Formula, Space group, Theory, Remark, Formation energy [eV per atom]
Nb2TaIr, "P42/mmc, No. 131", vdW-DF-cx, doubtful: it includes the strain energy of another functional's geometry, -0.44